First-principles data

Compound  Space group  Case  Functional  Result
hexagonal Ge2Mn6P  P-62m  (10-10) surface plane, film thickness 16.4 Å  GGA-PBEsol  electronic DOS in a window of about ±0.2 eV centered on the Fermi energy 0.911 states/eV per atom; spin polarization P close to the Fermi level 28.24 %; maximum site-projected spin moment 2.838 μB
low-temperature triclinic IrTe2  -  (001) surface plane, film thickness 8.5 Å  GGA-PBEsol  electronic DOS in a window of about ±0.2 eV centered on the Fermi energy 0.679 states/eV per atom
orthorhombic GaLa2NiSi2  Imm2  (100) surface plane, film thickness 6.2 Å  HSE  electronic DOS in a window of about ±0.2 eV centered on the Fermi energy 0.599 states/eV per atom
rhombohedral CuIn4Pt2  R-3m  -  GGA-PBEsol  electronic DOS in a window of about ±0.2 eV centered on the Fermi energy 0.439 states/eV per atom